First-principles data

alpha-aluminium oxide (space group R-3c), substitutional C impurity at the O site paired with a substitutional N impurity at the O site, charge state 0, total spin 1/2, approximate point group C1 by PBEsol on HSE06 geometries → total net spin on aluminum atoms 0.15 electrons, total net spin on carbon atoms 0.58 electrons, total net spin on nitrogen atoms 0.09 electrons, total net spin on oxygen atoms 0.18 electrons